First-principles data

Within r²SCAN+rVV10, initially bare GaAs(110), after adsorbing 11.8 H per nm² (1.35 nm² cell) (remark: a rebuilt layer, which a real surface needn't reach; from a provisional projection) is found to have an initial-state average ICOHP of the back bonds to As left unbroken, for surface Ga that gains 1 added H neighbours of -5.45 eV and a back-bond strength as mean ICOHP after modification, intact Ga–As bonds of surface Ga bonded to 1 added H of -4.81 eV.